Simulation summary

| formula | symmetry | case | method | calculated energy band gap [eV] |
|---|---|---|---|---|
| (010) HgCd3S3Se surface | Cm, No. 8 | thickness t = 6.3 Å | HSEsol | 2.54 |
| (11-20) Ga2Rh3Mn surface | P-3m1, No. 164 | thickness t = 6.3 Å | HSE06 hybrid DFT | 0.00 |
| (110) half-Heusler BiNiZr surface | - | thickness t = 11.0 Å | SCAN+rVV10 | 0.00 |
| (001) Ga4CoCa surface | Pmma, No. 51 | thickness t = 20.3 Å | HSE06 hybrid DFT | 0.00 |
| GaPd2Sr | Pmmn, No. 59 | - | DFT (PBEsol) | 0.00 |
| LuScS3 | Pnma, No. 62 | - | HSE12s | 2.73 |
| (010) FrSeO2F surface | P2_1/m, No. 11 | thickness t = 16.5 Å | HSE06 hybrid DFT | 5.12 |
| TeP2O6F2 | P-3, No. 147 | 2D sheet, thickness 1 layer | rev-vdW-DF2 | 4.01 |
| (110) Pd2ScLa surface | P4/mmm, No. 123 | thickness t = 9.5 Å | HSE06 hybrid DFT | 0.00 |
| (100) Ga2Nb3Ti surface | Cmmm, No. 65 | thickness t = 10.7 Å | HSE06 hybrid DFT | 0.00 |
| Pd3Ta | Pmmn, No. 59 | - | HISS | 0.00 |
| AlNiCa | - | (010)-oriented film, around 8 Å in thickness, indices relative to the ordered structure's axes, outermost Ni exchanged for Pd | HSE06 hybrid DFT | 0.00 |